Formula; Symmetry; Functional; Result
CuRuNi₂; P4/mmm; r2SCAN; "Im ε_inter at ħω = 0.5 eV 131; Im ε_inter at ħω = 0.75 eV 101; Im ε_inter at ħω = 1 eV 73; Im ε_inter at ħω = 1.25 eV 58; Im ε_inter at ħω = 1.5 eV 53; Im ε_inter at ħω = 2 eV 30"
Au₄Ag₃Ge; I4/mmm; r2SCAN; "Im ε_inter at ħω = 3 eV 7.4; Im ε_inter at ħω = 5 eV 4.9"
InZnMg₂; I4/mmm; r2SCAN; "Im ε_inter at ħω = 3 eV 6.3; Im ε_inter at ħω = 5 eV 1.4"
Pd₂Ni₆N; Fm3̄m; r2SCAN; "Im ε_inter at ħω = 3 eV 11; Im ε_inter at ħω = 5 eV 6.6"